Computed values

DFT (r2SCAN) predicts that Y₂Mo₄O₁₅ (P2₁/c) has a Fröhlich coupling constant α for electrons of 4.79, a polaronic binding energy of a conduction electron of 300 meV, an electron-polaron mass m_pol of 10 m0 and an average ħω_LO of 59 meV.